First-principles data

HSE06 + transition-state theory with r²SCAN prefactors run on vacant O site in amorphous InGaZnO4 (3 K/ps quench) (remark: a learned potential made the glass; not checked against measurements) finished: std. dev. over samples of the defect's diffusion activation energy, q = +2, 100–400 °C = 0.28 eV